[r²SCAN] monoclinic ZrO2 [P2_1/c], Sr on the Zr site neighboring Al on the Zr site (remark: the host may rearrange around Al_Zr–Sr_Zr(-1)): metastable transition level ε(-2/-1) measured from the VBM = 1.18 eV
[r²SCAN] α-Al2O3, Mg on the Al site neighboring C on the Al site (remark: C_Al–Mg_Al(-4) has rearranged away from the named sites; the host may rearrange around C_Al–Mg_Al(-4); C_Al–Mg_Al(-4) may not be converged): metastable transition level ε(-4/-3) measured from the VBM = 5.60 eV
[HSE06] C-type Y2O3, interstitial H atom neighboring an interstitial H atom: metastable transition level ε(+1/+2) measured from the VBM = 4.90 eV, metastable transition level ε(+1/+2) measured down from the CBM = 0.75 eV, metastable transition level ε(0/+1) measured from the VBM = 1.42 eV, metastable transition level ε(0/+1) measured down from the CBM = 4.24 eV, metastable transition level ε(-1/0) measured from the VBM = 5.60 eV, metastable transition level ε(-1/0) measured down from the CBM = 0.05 eV
[r²SCAN] ordered Hf0.5Zr0.5O2 [Pc], Zr monovacancy neighboring W on the Hf site, modeled as an ordered alloy (remark: some electrons of W_Hf–v_Zr(-7) may be the host's own; W_Hf–v_Zr(-7) may not be converged; a level of W_Hf–v_Zr may be missing): metastable transition level ε(-7/-6) measured from the VBM = 4.46 eV